When a (010)-oriented surface of orthorhombic calcium zirconium silicide (CaZrSi2) (No. 38) (film 6.1 angstroms in thickness) is calculated with DFT-PBE, the density of states at the Fermi level is 0.703 states/eV per atom. We ran DFT-PBEsol on a (100)-oriented surface of γ-TiCu (film 6.2 angstroms in thickness) and found that its density of states at the Fermi level is 1.032 states/eV per atom.